Calculated properties

r2SCAN predicts that ZrOSe (space group P4/nmm) has a formation enthalpy of -2.6 eV atom⁻¹. r2SCAN predicts that TiNi₂Zn (space group Fm-3m) has a formation enthalpy of -0.4 eV atom⁻¹. HSE06 gives NaLiAl₂Te₄ (space group I-4) a formation enthalpy of -0.8 eV atom⁻¹. r2SCAN gives Be₂AlF₇ (space group P-4m2) a formation enthalpy of -3.6 eV atom⁻¹. r2SCAN predicts that NiPtZn₂ (space group P4/mmm) has a formation enthalpy of -0.4 eV atom⁻¹. r2SCAN+U predicts that Fe₃TiO₅ (space group P1) has a formation enthalpy of -2.0 eV atom⁻¹. r2SCAN predicts that NaAuSb (space group Pmmn) has a formation enthalpy of -0.4 eV atom⁻¹. r2SCAN predicts that K₂Mn₂MoN₄ (space group P4₂/nnm) has a formation enthalpy of -0.4 eV atom⁻¹. r2SCAN+U+rVV10 gives Cs3W2NCl10 (space group I4/mmm) a formation enthalpy of -1.5 eV atom⁻¹. r2SCAN gives GdRh5H3 (space group P-6m2) a formation enthalpy of -0.2 eV atom⁻¹. LAK gives Sr₃P₂ (strontium phosphide) (space group P-3m1) a formation enthalpy of -1.2 eV atom⁻¹. Experiment gives Sr3P2 (phase not stated) a formation enthalpy of -152 kcal/mol, or -1.32 eV/atom (298 K). r2SCAN+rVV10 gives Cs2SiTe3 (space group C2/m) a formation enthalpy of -0.8 eV atom⁻¹. r2SCAN+rVV10 predicts that Gd₂TeSe₂ (space group Immm) has a formation enthalpy of -2.0 eV atom⁻¹. r2SCAN+rVV10 predicts that Sr₂Pb(PO₄)₂ (space group R-3m) has a formation enthalpy of -2.9 eV atom⁻¹. HSE06 predicts that Bi2Sn2Te5 (space group P-3m1) has a formation enthalpy of -0.3 eV atom⁻¹. r2SCAN gives rosiaite (lead metaantimonate) a formation enthalpy of -1.6 eV atom⁻¹.